DFT results

DFT-HSE06 run on Ag₄InBi in F4̄3m finished: bulk modulus K = 69 GPa
MACE-MPA-0 (machine-learned potential) run on LuTeSe₂O in P4/nmm finished: bulk modulus K = 43 GPa
DFT-r2SCAN run on Sc2MnCuC in P4/mmm (remark: not the ground state; doubtful) finished: bulk modulus K = 105 GPa
DFT-r2SCAN run on Sr6SiGeO2 in P4/mmm finished: bulk modulus K = 52 GPa
MACE-MPA-0 (machine-learned potential) run on Mg₅Pd₄Ni in P4/mmm (remark: doubtful: it relaxed to a cell whose proportions differ from the given one's by over 8%) finished: bulk modulus K = 87 GPa
DFT-r2SCAN run on HfCr₃Al₂C₂ in P3m1 finished: bulk modulus K = 180 GPa
DFT-r2SCAN run on NbPt2 in Fd-3m finished: bulk modulus K = 259 GPa
PET-MAD-S 1.6 (machine-learned potential) run on YZnIn in P-6m2 finished: bulk modulus K = 64 GPa
rVV10 run on TaWNb₂S₈ in P3m1 finished: bulk modulus K = 55 GPa
PET-OMAD-S (machine-learned potential) run on SrTiSb₂ in R3̄m finished: bulk modulus K = 55 GPa
DFT-PBEsol run on Ba₂CN₂Cl₂ in C2/m finished: bulk modulus K = 40 GPa
DFT-PBEsol run on TaPt₂ in Fd3̄m, constrained to the TaCo₂ lattice finished: bulk modulus K = 923 GPa
WC run on SrAuBi in P63/mmc finished: bulk modulus K = 48 GPa
DFT-PBEsol run on TiVGe2Si2 in F222 finished: bulk modulus K = 152 GPa
Stillinger-Weber (force field) run on HgZn₇S₆Se₂ in P3m1 finished: bulk modulus K = 82 GPa
CHGNet 0.3.0+D3(BJ) (machine-learned potential) run on Sc₃In₃WO₁₂ in R3 finished: bulk modulus K = 146 GPa